Computed values

At the PET-OMAD-S (machine-learned potential) level, Ca₂SO in P4/mmm, no. 123 (remark: doubtful: the cell and its end members may not have kept one structure) shows an enthalpy of mixing ΔH_mix from the Fm3̄m end members CaS and CaO of 276.4 meV atom⁻¹.